Formula & Symmetry & Functional & Result \\
\hline
hexagonal Re$_2$N & P6$_3$/mmc, No. 194 & HSE06 & calculated E$_{gap}$ 0.00 eV \\
tetragonal CeCdAsO & P4/nmm, No. 129 & r2SCAN shifted to the HSE06 gap & ordinary refractive index at 589 nm 3.30; refractive index along the c axis at 589 nm 3.57 \\
TiPtIn2 & Cmcm & r²SCAN & 11 component of the elastic stiffness tensor in Voigt notation 218 GPa; 12 component of the elastic stiffness tensor in Voigt notation 54.7 GPa; 13 component of the elastic stiffness tensor in Voigt notation 109 GPa; 22 component of the elastic stiffness tensor in Voigt notation 100 GPa; 23 component of the elastic stiffness tensor in Voigt notation 87.1 GPa; 33 component of the elastic stiffness tensor in Voigt notation 139 GPa \\
orthorhombic YPtIn$_2$ & Cmcm, No. 63 & r²SCAN & modulus of elasticity in shear 43.4 GPa; Young's modulus E 114 GPa; transverse contraction ratio 0.31; volumetric mass density 9.70 g/cm^3; inverse volume compressibility 99.7 GPa; Ranganathan–Ostoja-Starzewski anisotropy index 1.3 \\